DFT results

At the derived from AMSET without the carriers' screening of phonons (r2SCAN's bands fitted to HSE06's, with spin-orbit coupling), and from the phonons' Boltzmann equation (r2SCAN+rVV10) level, KTlIn2TeSe3 (C2) (temperature: 600, bands: hse06, carriers: electrons, doping: 19) shows a figure of merit zT at 600 K and optimal electron doping, with κl scaled from its 300 K value of 0.96.
At the DFT-r2SCAN level, monoclinic GaAlSe2Br2 (No. 6) shows a mass per unit volume of 3.96 g/cm^3, a formation energy with respect to competing phases of 1 meV/atom and an atomization energy per atom of 3.36 eV/atom.
At the DFT-HSE06 level, orthorhombic BaCaSi (No. 62) shows a computed band-gap energy of 0.66 eV.
At the DFT-r2SCAN level, trigonal ScGa3S6 (No. 163) shows a modulus of rigidity of 12 GPa and a tensile modulus of 29 GPa.
At the r2SCAN+rVV10 level, trigonal PbSi2O6 (No. 162) shows a heat of formation of -2.35 eV/atom.
According to DFT-r2SCAN, monoclinic IrSi4As2 (No. 8) has a K0 of 123 GPa.
According to DFT-r2SCAN, perovskite sodium magnesium fluoride (No. 62) has a high-frequency dielectric constant ε∞ (r2SCAN) of 1.90.
At the the Bethe-Salpeter equation (on r2SCAN's bands) level, rhombohedral K2Cu3S2F (No. 166) shows an Eb^BSE (lowest singlet exciton) of 0.343 eV, a splitting between the lowest singlet and the lowest bright exciton of 0.000 meV, an energy of the first non-dark singlet exciton relative to the lowest singlet of 0.000 meV, a total oscillator strength f_tot of the first bright exciton of 2.23 per nm³, an oscillator strength of the first bright exciton along its strongest polarization direction of 3.3 per nm³ and an energy of the lowest singlet exciton relative to the lowest triplet of 25.6 meV.
At the DFT-r2SCAN level, orthorhombic LiCaBiN2 (No. 47) shows a modulus of rigidity of 20 GPa and a tensile modulus of 50 GPa.
According to HSE06+D3, rhombohedral HgMo2Te4 (No. 166) has a volume per atom of 23.9 Å³/atom.
According to DFT-r2SCAN, alpha-boron oxide (No. 152) has a maximum zone-center phonon frequency without the nonanalytic correction of 1481 1/cm, a Raman scattering efficiency of the strongest peak above 50 cm⁻¹ of 18.1 10⁻⁹ per cm and steradian, an area of the dominant Raman line normalised to that of the whole spectrum of 19 % and a total Raman efficiency S_tot for shifts above 50 cm⁻¹ without LO lines of 95.9 10⁻⁹ per cm and steradian.
At the DFT-r2SCAN level, monoclinic ScHf5N5 (No. 12) shows a heat of formation of -1.82 eV/atom.